Calculated properties

Within DFT-PBEsol, Rh$_{2}$In$_{2}$Sn in P$\bar{3}$m1 (+1.5% biaxial strain in the (0001) plane) is found to have an electronic DOS in a window of about ±0.2 eV centered on the Fermi energy of 0.461 states/eV per atom, a strain energy of 6.403 meV/atom and a mean in-plane stress (negative in compression) of 3.549 GPa.
Sc$_{4}$AsSb$_{3}$ in Cmmm was studied in DFT-PBEsol, where its electronic DOS in a window of about ±0.2 eV centered on the Fermi energy equals 0.185 states/eV per atom, its G$_{H}$ equals 41.58 GPa, its Young's modulus (Voigt–Reuss–Hill average) equals 105.7 GPa, its Voigt-Reuss-Hill Poisson ratio ν$_{VRH}$ equals 0.271, its longitudinal acoustic velocity (polycrystalline average) equals 4.886 km/s and its transverse sound velocity v$_{t}$ of the polycrystalline aggregate equals 2.740 km/s.
Within DFT (LDA), Pt$_{2}$As in I4/mmm is found to have an electronic DOS in a window of about ±0.2 eV centered on the Fermi energy of 0.294 states/eV per atom and a Fermi-surface average of v$_{F}$ of 8.312 10⁵ m/s.
Within optB88-vdW, Ti3Ru in Cmcm is found to have an electronic DOS in a window of about ±0.2 eV centered on the Fermi energy of 1.032 states/eV per atom.
Within r²SCAN-L, 1T-PtTe$_{2}$ (+1% uniaxial strain along [11-20], other dimensions held) is found to have an electronic DOS in a window of about ±0.2 eV centered on the Fermi energy of 0.397 states/eV per atom, a Fermi-surface average of v$_{F}$ of 4.678 10⁵ m/s, a strain energy of 1.059 meV/atom and an axial stress under uniaxial loading (tensile positive) of 1.331 GPa.
Within HSE03, CrB-type TaB (+1.5% shear strain between [100] and [010]) is found to have an electronic DOS in a window of about ±0.2 eV centered on the Fermi energy of 0.196 states/eV per atom, a Fermi-surface average of v$_{F}$ of 7.063 10⁵ m/s, a strain energy of 1.999 meV/atom and a shearing stress of 3.821 GPa.
La$_{2}$AgIn$_{3}$ in P3m1 (at 4.5 GPa) was studied in r²SCAN+SOC, where its electronic DOS in a window of about ±0.2 eV centered on the Fermi energy equals 0.160 states/eV per atom.
Ti$_{3}$Ru$_{2}$CoAl$_{3}$ in P$\bar{6}$2m was studied in PBEsol+SOC, where its electronic DOS in a window of about ±0.2 eV centered on the Fermi energy equals 0.730 states/eV per atom.
Ga$_{3}$Al$_{2}$N$_{4}$P in R3m (+1% biaxial strain in the (10-10) plane, other dimensions held) was studied in v2-sregTM, where its electronic DOS in a window of about ±0.2 eV centered on the Fermi energy equals 0.069 states/eV per atom.
YCo$_{3}$B$_{2}$ in P6/mmm (at 15 GPa) was studied in DFT-PBEsol, where its electronic DOS in a window of about ±0.2 eV centered on the Fermi energy equals 0.491 states/eV per atom.
SrAuAs in P$\bar{6}$m2 (on the lattice of SrAuP) was studied in DFT-r2SCAN, where its electronic DOS in a window of about ±0.2 eV centered on the Fermi energy equals 0.192 states/eV per atom.
Within vdW-DF-cx, Ti$_{3}$Co$_{2}$Ga in P4/mmm is found to have an electronic DOS in a window of about ±0.2 eV centered on the Fermi energy of 1.028 states/eV per atom.